Computed values

| Compound | Case | Functional | Remark | Result |
|---|---|---|---|---|
| elementary step cyclo[C(CH2)CCHCHCH]* → cyclo[C(CH2)CCCHCH]* + H* on ScSi(010) (Sc/Si termination, lattice parameters c < a < b) | - | rev-vdW-DF2 | - | dTS(C-H), breaking bond 1.65 Å; TS imaginary mode frequency with a frozen slab (absolute value) 1147 cm-1; net atomic Bader charges summed over the adsorbate in the transition state -2.45 e; zero-point energy contribution to the forward activation barrier -0.18 eV |
| bare (110)-oriented tungsten surface | ordered monolayer of the sulfonic acid C4H10O3S (R-SO3H → RSO3* + ½ H2, R = butyl), surface density 4.72 molecules per nm², 1 in each cell | rev-vdW-DF2 | not checked against measurements | reaction energy per molecule relative to the uncoated surface and gas-phase molecules (negative = favorable) -2.75 eV; area-normalised energy of reaction between the uncoated substrate and the vapour (negative when exothermic) -13.0 eV/nm²; bare-substrate work function 5.09 eV |